DFT results

formula  space group  case  method  remark  result  measured
tetragonal gallium indium aluminum nitride GaInAl2N4  P4/mmm  2 GPa  AM05  doubtful  orientationally averaged effective hole mass (harmonic average) 0.434 mₑ  -
ZnO  F-43m  -  DFT-LDA  -  computed smallest direct gap 0.638 eV  band gap = 3.27 eV (zinc blende)